Simulation summary

Formula & Space group & System & Method & Mean in-plane normal stress in the tension-positive convention [GPa] \\
\hline
SnNd₂LaO & P4/mmm, #123 & +2% biaxial strain in the (001) plane, other dimensions held & HSE06 hybrid DFT & 3.153 \\
SnBa₆O₈ & Fm-3m, #225 & -1.5% biaxial strain in the (001) plane & r2SCAN meta-GGA & -2.410 \\
NiRu₅W₂ & Amm2, #38 & +2% biaxial strain in the (001) plane, other dimensions held & r2SCAN meta-GGA & 13.75 \\
BiIn & P4/nmm, #129 & +2.4% biaxial strain in the (110) plane & r2SCAN meta-GGA & 0.927 \\
OsRuRh8 & P2/m & -3% biaxial strain in the (100) plane, other dimensions held & r2SCAN meta-GGA & -26.84 \\
Ru₂CoSb & Fm-3m, #225 & +2% biaxial strain in the (111) plane & r²SCAN+rVV10 & 7.809 \\
chalcopyrite CdGeAs₂ & - & -3.6% biaxial strain in the (100) plane, other dimensions held & r2SCAN meta-GGA & -5.817 \\
Sb₂InSn & P4/mmm, #123 & -3% biaxial strain in the (001) plane, other dimensions held & DFT (PBEsol) & -6.029 \\